Relaxed structures from a DFT study of these cases:
- an O vacancy with added Cl near the interface of amorphous HfO2 on amorphous Al2O3
- an O vacancy near the interface of amorphous HfO2 on amorphous Al2O3

They can include metastable forms and reference structures, such as a clean host or a free molecule. Learned potentials proposed many of the starting structures, and made any amorphous part.

A periodic cell (Al52Hf40O158), relaxed in r2SCAN:
250
Lattice="11 0 0 0 11 0 0 0 23.3476" pbc="T T T"
O 0.766 4.565 0.143
Hf 0.029 6.596 0.274
Hf 1.202 9.585 0.371
O 2.434 0.228 0.478
Hf 4.72 2.298 0.47
O 9.681 3.106 0.539
O 3.84 5.479 0.549
O 6.963 7.264 0.628
Hf 8.175 1.848 0.82
Hf 4.5 10.042 1.054
O 9.827 8.1 1.185
Hf 7.977 8.957 1.153
O 1.413 7.726 1.443
O 4.377 7.837 1.417
O 8.518 10.953 1.402
O 1.002 1.984 1.647
O 7.512 5.026 1.599
Hf 5.453 5.834 1.877
O 4.397 1.095 2.001
O 5.1 3.745 1.957
O 10.259 5.654 2.046
O 6.219 9.816 2.028
Hf 0.107 3.791 2.162
O 0.662 10.048 2.268
O 7.056 1.755 2.58
O 3.241 9.909 2.615
Hf 2.322 0.771 2.735
Hf 10.815 8.264 3.025
O 1.705 4.417 3.051
Hf 2.995 7.958 3.221
O 8.431 9.09 3.199
Hf 8.506 5.302 3.362
O 4.045 6.27 3.438
O 9.575 3.492 3.502
O 6.676 6.549 3.474
Hf 7.368 10.921 3.496
Hf 5.323 2.62 3.679
O 1.304 7.13 3.943
O 3.489 1.825 4.101
O 9.545 7.006 4.116
O 7.096 3.967 4.276
O 9.065 0.577 4.356
O 1.298 0.865 4.425
O 4.529 4.212 4.596
Hf 2.628 5.096 4.649
Hf 7.672 7.971 4.787
O 10.879 9.117 4.881
O 6.53 1.501 5.035
Hf 8.458 2.491 4.989
O 3.427 8.53 5.023
O 6.792 9.84 5.205
Hf 10.808 0.054 5.404
Hf 5.819 5.614 5.402
O 7.91 5.977 5.524
O 1.917 3.488 5.607
O 5.926 7.603 5.887
O 4.27 0.17 6.017
O 10.262 5.052 6.015
Hf 10.767 7.164 6.01
Hf 2.684 1.535 6.069
O 10.335 2.01 6.085
O 1.516 5.999 6.244
O 8.817 8.409 6.341
Hf 4.735 9.231 6.31
O 4.01 5.745 6.587
O 4.337 2.7 6.704
O 8.242 3.184 6.819
O 1.451 10.948 6.77
Hf 5.683 1.231 7.248
Hf 0.799 4.147 7.166
O 6.41 4.93 7.199
O 7.786 0.842 7.347
Hf 8.561 5.12 7.285
O 1.093 8.206 7.334
O 9.939 10.602 7.335
Hf 7.935 9.847 7.404
O 1.652 2.372 7.817
O 9.946 6.748 7.836
Hf 2.659 6.93 7.824
O 5.937 10.187 7.832
Hf 9.507 1.76 7.968
Hf 4.724 4.208 8.01
O 3.831 8.616 8.045
Hf 0.678 9.945 8.323
O 10.09 3.807 8.441
O 2.179 4.998 8.447
O 3.841 0.798 8.5
O 6.017 2.64 8.717
O 8.19 5.645 9.248
O 8.363 9.231 9.248
O 0.013 0.832 9.318
O 4.583 5.774 9.449
O 3.772 3.224 9.58
Hf 2.211 1.706 9.651
Hf 9.378 7.29 9.739
O 8.81 2.002 9.838
Hf 4.326 10.338 9.774
O 2.057 10.4 9.757
O 0.051 8.58 9.876
O 2.477 7.053 9.961
O 5.742 8.759 10.149
Hf 8.946 4.011 10.343
O 5.987 0.306 10.454
O 1.453 3.573 10.533
Hf 2.912 4.888 10.476
Hf 4.484 7.381 10.749
Hf 5.611 2.476 10.8
O 10.173 5.807 10.908
O 7.164 3.778 11.023
Hf 7.316 9.764 11.002
O 3.647 1.142 11.143
Hf 10.136 0.998 11.207
O 3.491 9.076 11.334
O 8.322 7.876 11.414
Hf 1.381 9.023 11.357
O 1.148 1.426 11.674
O 8.292 0.333 11.81
O 10.104 3.012 11.794
O 4.476 3.951 11.807
Al 0.85 3.234 12.141
O 5.889 6.644 12.131
O 10.868 10.164 12.066
O 3.36 6.13 12.208
Al 10.579 6.115 12.577
Al 2.695 1.178 12.684
O 6.362 1.989 12.724
O 0.866 7.434 12.712
Al 5.064 5.238 12.833
Al 7.38 7.344 12.848
O 6.875 9.151 12.946
O 0.71 4.828 13.035
Al 8.01 1.381 13.294
O 8.868 6.035 13.321
O 2.011 10.449 13.265
O 2.152 2.874 13.377
O 9.854 0.958 13.568
Al 2.349 6.771 13.553
O 4.127 0.647 13.71
Al 0.244 10.762 13.84
O 6.435 4.54 13.907
O 3.336 8.166 14.105
Al 5.552 1.511 14.183
O 8.59 2.903 14.197
Al 8.155 4.587 14.158
Al 3.478 10.016 14.296
O 4.449 5.726 14.509
O 6.993 0.477 14.579
Al 1.513 4.095 14.646
Al 6.777 9.707 14.618
O 6.719 7.316 14.702
Al 10.181 2.191 14.9
O 0.789 1.21 14.983
Al 4.801 7.516 14.992
O 1.933 5.868 15.062
O 5.107 9.451 15.223
O 10.686 9.695 15.163
O 10.801 3.88 15.323
Al 5.389 4.474 15.332
O 5.208 2.686 15.538
O 8.119 9.203 15.675
O 3.041 10.815 15.842
O 8.341 5.224 15.852
Al 8.114 7.369 15.917
O 2.372 3.228 15.999
Al 2.157 1.366 16.053
O 9.912 7.113 16.12
O 9.521 1.272 16.264
Al 10.215 5.229 16.438
Al 9.229 10.46 16.357
Al 10.992 8.509 16.456
O 4.226 7.263 16.655
Al 2.264 6.302 16.807
O 5.824 4.904 16.994
O 1.568 7.975 17.136
Al 4.26 10.297 17.073
Al 5.496 2.312 17.307
Al 7.61 4.722 17.438
O 0.675 5.588 17.377
O 7.213 2.877 17.477
O 7.306 7.132 17.502
O 5.33 0.628 17.572
Al 8.506 1.695 17.604
O 10.305 9.74 17.609
O 7.986 0.025 17.651
O 2.479 1.566 17.764
Al 2.501 3.402 17.796
Al 5.544 7.559 17.795
O 9.529 4.427 17.946
O 3.141 5.177 17.912
O 5.445 9.267 17.98
O 2.899 10.089 18.268
O 4.363 3.154 18.457
Al 4.83 4.96 18.524
Al 6.717 10.336 18.639
Al 2.04 8.674 18.709
O 1.109 3.58 18.935
Al 0.122 5.104 19.057
O 9.184 2.062 19.163
O 7.602 5.177 19.171
O 5.256 6.578 19.192
Al 10.628 10.402 19.235
Al 2.624 0.546 19.295
Al 7.978 7.046 19.295
O 0.792 0.669 19.547
O 9.703 6.933 19.504
O 7.56 8.922 19.458
Al 8.795 3.854 19.625
O 0.612 9.016 19.685
O 2.994 7.96 19.99
O 6.665 0.456 20.113
O 1.063 6.282 20.065
Al 0.905 2.349 20.195
O 2.667 2.043 20.317
O 5.29 4.445 20.305
O 9.402 10.754 20.421
Al 8.252 1.268 20.536
Al 3.901 3.24 20.48
Al 10.948 7.606 20.507
O 10.242 4.251 20.566
O 3.723 10.706 20.592
O 7.771 3.021 20.814
Al 2.648 6.368 20.857
Al 5.746 6.111 20.972
O 7.247 7.062 21.006
O 2.929 4.597 21.184
Al 7.216 8.806 21.187
Al 3.937 8.951 21.161
Al 5.265 0.333 21.294
O 5.016 2.263 21.474
O 5.619 9.419 21.512
Al 6.366 3.498 21.656
O 4.352 6.999 21.708
O 0.461 2.459 21.922
O 0.041 8.142 22.21
Al 9.503 10.628 22.186
O 8.492 1.058 22.305
Al 10.37 3.91 22.388
O 6.433 5.119 22.376
O 8.316 9.331 22.471
O 1.999 6.474 22.567
O 9.429 5.574 22.739
O 3.146 8.964 22.851
O 0.074 10.976 22.861
Al 2.529 4.621 22.975
O 5.237 0.387 23.079
Al 1.365 1.611 23.26
O 6.636 2.751 23.297
O 2.855 2.856 23.259
Al 7.766 5.789 23.338
Al 3.5 7.174 23.337
